DFT results

According to r2SCAN molecular dynamics, one impact of a neutral 5 eV Cl atom on reconstructed F-terminated a-SiO₂ surface (normal incidence, impact line 0.56 Å from a F atom 1.4 Å below the top and 0.92 Å from a Si atom 2.3 Å below the top, slab at 0 K) (remark: not checked against measurements; one trajectory, not a mean; a learned potential made the glass) has an exit angle of the scattered Cl from the surface normal of 9 degrees and a deflection angle of the reflected Cl from its incoming direction of 171 degrees.